{"compound": "Sr3MgTa2O9", "space_group": "P-3m1, no. 164", "method": "a search for hops corrected in HSE06 (with a learned potential, which alone relaxed some or all structures)", "activation energy for oxygen migration in all three dimensions by the vacancy mechanism, calculated with HSE06 [eV]": 1.57}
{"compound": "Ba2La4CuPtO10", "space_group": "Cmmm, no. 65", "method": "HSE06 (on a learned potential's structures, which DFT didn't relax again where its forces were small, with any size correction from that potential's own relaxations, and in HSE06's lattice)", "remark": "here with no correction for the supercell's size", "activation energy for oxygen migration in all three dimensions by the vacancy mechanism, calculated with HSE06 [eV]": 1.15}